Computed values

## Mg2ScTiIr2Zn2 [#115], using the Mg2TiVIr2Zn2 cell parameters
SOGGA results
mean density of states in a window of roughly ±0.2 eV centred on E_F: 0.605 states/eV per atom

## Sn3Se4 [#12], (001) in-plane biaxial strain of -2%
r²SCAN results
mean density of states in a window of roughly ±0.2 eV centred on E_F: 0.363 states/eV per atom
energy difference ΔE with respect to the unstrained lattice: 4.851 meV per atom
mean in-plane stress (negative in compression): -1.350 GPa

## CaInVF6 [#149], +2% uniaxial deformation along [0001], cell otherwise fixed
TASK results
mean density of states in a window of roughly ±0.2 eV centred on E_F: 0.660 states/eV per atom
spin polarisation near the Fermi level: 100 %
largest on-site spin moment: 1.993 Bohr magnetons

## PdAg2Sn4 [#12]
r2SCAN+SOC results
mean density of states in a window of roughly ±0.2 eV centred on E_F: 0.344 states/eV per atom

## MoZrN2 [#187]
HSE results
mean density of states in a window of roughly ±0.2 eV centred on E_F: 0.304 states/eV per atom

## Co2PdNi6 [C2/m]
GGA-PBEsol results
mean density of states in a window of roughly ±0.2 eV centred on E_F: 1.233 states/eV per atom
spin polarisation near the Fermi level: -73.51 %
largest on-site spin moment: 1.810 Bohr magnetons

## TaW3Ir2 [#65]
GGA-PBEsol results
remark: doubtful: it relaxed to a cell whose proportions differ from the given one's by over 8%
mean density of states in a window of roughly ±0.2 eV centred on E_F: 0.463 states/eV per atom
polycrystalline shear modulus in the Voigt-Reuss-Hill approximation: 86.52 GPa
E_VRH: 238.1 GPa
ν_H: 0.376
aggregate compressional wave velocity V_P: 4.667 km/s
speed of sound (shear waves, polycrystal): 2.080 km/s

## LaCuO3 [R-3c], +2% uniaxial strain along [11-20]
GGA-PBEsol results
mean density of states in a window of roughly ±0.2 eV centred on E_F: 0.262 states/eV per atom
energy difference ΔE with respect to the unstrained lattice: 1.677 meV per atom
axial stress under uniaxial loading (tensile positive): 2.769 GPa

## MoGaO2 [#166]
LDA results
mean density of states in a window of roughly ±0.2 eV centred on E_F: 0.372 states/eV per atom
average Fermi velocity: 6.053 10⁵ m/s

## Ti3AlTe6 [#148]
r2SCAN+rVV10 results
mean density of states in a window of roughly ±0.2 eV centred on E_F: 0.836 states/eV per atom

## Ni3Sn4 [#12], uniaxially strained by -1.2% along [100]
LDA results
remark: doubtful: the average over energy may be far from the value at the Fermi level itself, and can even change the other way
mean density of states in a window of roughly ±0.2 eV centred on E_F: 0.418 states/eV per atom

## 1T-VTe2 [#164], uniaxially strained by +0.5% along [0001]
rev-vdW-DF2+SOC results
mean density of states in a window of roughly ±0.2 eV centred on E_F: 0.742 states/eV per atom
largest on-site spin moment: 0.803 Bohr magnetons
largest absolute orbital contribution to an atom's magnetic moment: 0.011 Bohr magnetons

## TiNbSb [#129]
GGA-PBEsol results
mean density of states in a window of roughly ±0.2 eV centred on E_F: 0.597 states/eV per atom

## Zr3Se2Te4 [#164], (0001) in-plane biaxial strain of -0.75%
HSE06+D3(BJ) results
mean density of states in a window of roughly ±0.2 eV centred on E_F: 0.216 states/eV per atom
energy difference ΔE with respect to the unstrained lattice: 0.934 meV per atom
mean in-plane stress (negative in compression): -0.744 GPa

## Hf5Si [Cmmm], at 5 GPa
r²SCAN results
mean density of states in a window of roughly ±0.2 eV centred on E_F: 0.802 states/eV per atom

## ZrSe3 [Cmcm], on the lattice of TiSe3
r2SCAN+D3(BJ) results
mean density of states in a window of roughly ±0.2 eV centred on E_F: 0.144 states/eV per atom

## NpAsTe [#129]
LDA results
mean density of states in a window of roughly ±0.2 eV centred on E_F: 2.898 states/eV per atom
spin polarisation near the Fermi level: 92.40 %
largest on-site spin moment: 3.332 Bohr magnetons

## MnFe2MgN [#123], (001) in-plane biaxial strain of +1%
GGA-PBEsol results
mean density of states in a window of roughly ±0.2 eV centred on E_F: 0.803 states/eV per atom
spin polarisation near the Fermi level: -34.76 %
largest on-site spin moment: 1.509 Bohr magnetons
MCA energy (positive for easy-axis anisotropy): -0.021 meV per atom
uniaxial magnetocrystalline anisotropy constant K_u (positive for easy axis): -0.308 MJ/m³
orbital part of the moment on the most strongly magnetic element: 0.032 Bohr magnetons

## MoPbO2 [#156]
HSE results
mean density of states in a window of roughly ±0.2 eV centred on E_F: 0.366 states/eV per atom
average Fermi velocity: 6.604 10⁵ m/s

## V3Te4Se2 [#156]
rVV10 results
mean density of states in a window of roughly ±0.2 eV centred on E_F: 0.377 states/eV per atom
spin polarisation near the Fermi level: 8.48 %
largest on-site spin moment: 1.127 Bohr magnetons

## ZrN [#194]
r2SCAN-L results
mean density of states in a window of roughly ±0.2 eV centred on E_F: 0.227 states/eV per atom

## Co4Ni2Pd3 [#71]
r²SCAN results
mean density of states in a window of roughly ±0.2 eV centred on E_F: 0.676 states/eV per atom
spin polarisation near the Fermi level: -60.60 %
largest on-site spin moment: 2.088 Bohr magnetons

## Sr2AgPd3Al4 [P-4m2]
GGA-PBEsol results
mean density of states in a window of roughly ±0.2 eV centred on E_F: 0.599 states/eV per atom

## FeBSi [#12]
GGA-PBEsol results
mean density of states in a window of roughly ±0.2 eV centred on E_F: 0.324 states/eV per atom
spin polarisation near the Fermi level: -54.87 %
largest on-site spin moment: 0.584 Bohr magnetons